Calculated properties

Crystal & Space group & System & Method & Remark & Surface formation energy [J m⁻²] \\
\hline
NbRh2Al & P4/mmm & (110) surface, 6.1 Å slab & DFT-HSE06 & doubtful: it includes the strain energy of another functional's geometry & 2.49 \\
Mn3Ga4 & R-3m & (10-11) surface, 3.5 Å slab & DFT-r2SCAN & - & 1.15 \\
BaScAuS3 & P2_1/m & (010) surface, 7.8 Å slab & DFT-PBEsol & - & 0.51 \\
chalcopyrite CuGaTe2 & - & (110) surface, 4.2 Å slab & DFT (LDA) & doubtful: it includes the strain energy of another functional's geometry & 0.51 \\